Computed values

At the r²SCAN on r²SCAN+rVV10 geometries level, a surface Cu atom (bonded to 9 Cu, and to Mo of the adsorbate; 0.1 Å below the adsorbate-free surface's top heavy atom) beside the adsorbed product of the step MoOCl4 → MoOCl3* + Cl* on uncovered (111) face of copper (coverage 1.14 per nm²) (remark: may be in another magnetic state; the product may have lower forms) shows an initial-state Bader charge of Cu (no core hole) of -0.22 e and a Q_Bader of Cu (final state, incl. core-hole charge) of 0.27 e.